Simulation summary

Task: estimate the DFT (r2SCAN) result for FePt14V in P4/mmm.
Answer: nearest neighbours (V–Pt) 2.71 Å, nearest neighbours (Fe–Pt) 2.72 Å and nearest neighbours (Pt–Pt) 2.72 Å

Task: estimate the DFT (r2SCAN) result for Sc2Zn2Zr3 in R3m.
Answer: nearest neighbours (Zr–Zr) 2.79 Å, nearest neighbours (Sc–Zn) 2.81 Å and nearest neighbours (Zr–Zn) 2.83 Å

Task: estimate the r²SCAN+U result for Ce3Cl3NbO6 in P6_3/m.
Answer: nearest neighbours (Nb–O) 1.99 Å, nearest neighbours (Ce–O) 2.33 Å and nearest neighbours (Ce–Cl) 3.01 Å

Q: What does r²SCAN+U+rVV10 give for AgBr6Na2Ni in P1?
A: The nearest neighbours (Ni–Br) is 2.47 Å, the nearest neighbours (Ag–Br) is 2.63 Å and the nearest neighbours (Na–Br) is 2.84 Å.

Task: estimate the DFT (r2SCAN) result for Li2MgNpSe4 in P2/m.
Answer: nearest neighbours (Mg–Se) 2.77 Å, nearest neighbours (Li–Se) 2.78 Å and nearest neighbours (Np–Se) 2.78 Å

Q: What does DFT (r2SCAN) give for GdFe2AsN in Cmcm?
A: The nearest neighbours (Fe–N) is 1.89 Å, the nearest neighbours (Fe–As) is 2.39 Å and the nearest neighbours (Gd–N) is 2.58 Å.

Task: estimate the r²SCAN+rVV10 result for CrK4Pu3S8 in R-3m.
Answer: nearest neighbours (Cr–S) 2.57 Å, nearest neighbours (Pu–S) 2.77 Å and nearest neighbours (K–S) 3.12 Å

Task: estimate the DFT (r2SCAN) result for Na3Ga3Te2O12 in Ia-3d.
Answer: nearest neighbours (Ga–O) 1.84 Å, nearest neighbours (Te–O) 1.92 Å and nearest neighbours (Na–O) 2.39 Å

Q: What does DFT (r2SCAN) give for Au2La3Zn9 in Immm?
A: The nearest neighbours (Zn–Zn) is 2.55 Å, the nearest neighbours (Au–Zn) is 2.65 Å and the nearest neighbours (La–Zn) is 3.10 Å.

Q: What does DFT (r2SCAN) give for AuPt3Si4Y2 in P-4m2?
A: The nearest neighbours (Pt–Si) is 2.37 Å, the nearest neighbours (Au–Si) is 2.51 Å and the nearest neighbours (Y–Si) is 3.18 Å.

Q: What does DFT (r2SCAN) give for Co2Sc3Sn4 in C2/m?
A: The nearest neighbours (Co–Sn) is 2.53 Å, the nearest neighbours (Sc–Co) is 2.71 Å and the nearest neighbours (Sc–Sn) is 2.96 Å.

Task: estimate the DFT (r2SCAN) result for Co4Ge4Y3 in Immm.
Answer: nearest neighbours (Co–Ge) 2.32 Å, nearest neighbours (Y–Ge) 3.02 Å and nearest neighbours (Y–Co) 3.05 Å

Q: What does DFT (r2SCAN) give for AlV3Zr2 in R-3m?
A: The nearest neighbours (V–V) is 2.59 Å, the nearest neighbours (V–Al) is 2.70 Å and the nearest neighbours (Zr–Al) is 3.05 Å.

Task: estimate the r²SCAN+rVV10 result for SeTeTi in P2_1/m.
Answer: nearest neighbours (Ti–Se) 2.53 Å and nearest neighbours (Ti–Te) 2.77 Å

Task: estimate the r²SCAN+rVV10 result for Cs3I9Y2 in P6_3/mmc.
Answer: nearest neighbours (Y–I) 2.91 Å and nearest neighbours (Cs–I) 4.09 Å

Task: estimate the DFT (r2SCAN) result for F6InNaPd in P-31c.
Answer: nearest neighbours (In–F) 2.09 Å, nearest neighbours (Pd–F) 2.18 Å and nearest neighbours (Na–F) 2.32 Å